Simulation summary

crystal	system	method	remark	result
molybdenum (110) surface, bare before adsorption, with 4.8 × 10¹⁴ Br atoms/cm² adsorbed	removal of one surface atom as MoBr4(g), 0.84 nm^2 surface supercell	RPBE//r2SCAN+rVV10	not checked against measurements; an upper bound	energy cost of removal at the easiest site found, with any ligands abstracted from the surface 7.74 eV
amorphous InGaZnO4	Zn atom (bonded to 5 O; 2.64 Å from the defect) at interstitial H (charge +1; as a hydroxyl; nearest metals Ga at 2.3 Å, Zn at 2.4 Å, Zn at 2.6 Å, In at 2.8 Å and In at 2.8 Å)	r2SCAN	not checked against measurements; a learned potential made the glass; includes a lasting rearrangement of the glass; without the cell's charged background, about 0.2 eV higher per unit of positive charge; with the core hole its sign may differ	Zn 1s binding energy shift in the initial-state approximation, relative to the Zn mean in the pristine film 0.01 eV; defect-induced initial-state shift in the Zn 1s binding energy of the same atom -0.25 eV
slab of Si(110) whose top-layer atoms are each capped with one H	etch step (*Si)(*SiH)2SiH + CF3(g) → (*Si)(*SiH)2Si• + CHF3(g) (CF3• taking H), supercell cross-section 1.25 nm²	r2SCAN+rVV10	its k-points omit Γ, so the gap may be too wide	calculated band gap of the thin slab before the reaction step, including surface states 2.07 eV; calculated electronic gap of the thin slab model at the TS geometry, counting surface states 1.86 eV; calculated Eg (thin slab with surface states, after the step, any gaseous product desorbed) 1.21 eV
OH-bearing a-SiO₂ + 2.8 HF(ads)/nm² in a rearranged geometry	1.45 nm^2 surface supercell	r2SCAN+rVV10	a rebuilt layer, which a real surface needn't reach; one patch of a glass that a learned potential made	N_broken (back bonds, per cell) 4